Computed values

Within r²SCAN, Sr3InRhO6 in R-3c (T/K = 600) is found to have a third- to second-order force ratio F_3/F_2 in percent at classical thermal displacements of 21, a percentage contribution of four-phonon processes to the scattering of heat-carrying phonons of 8 and a percentage contribution of tunneling to thermal conductivity of 19.
Within r²SCAN + spin-orbit coupling, n-type carriers in SrCa2PN in P4/mmm (remark: The undoped crystal's own electrons and holes change the coefficient by 10 μV/K or more up to 10¹⁸ per cm³ at 900 K, and the second set's often at heavier doping and lower temperature too. Those values hang on the gap, and on giving electrons and holes the same relaxation time. r2SCAN usually makes a gap too narrow. HSE06 gives these bands a gap of 1.17 eV) is found to have a S at carrier concentration 1e+18 cm⁻³ and T = 600 K of -468 μV K⁻¹, a S at carrier concentration 1e+19 cm⁻³ and T = 600 K of -276 μV K⁻¹ and a S at carrier concentration 1e+20 cm⁻³ and T = 600 K of -119 μV K⁻¹.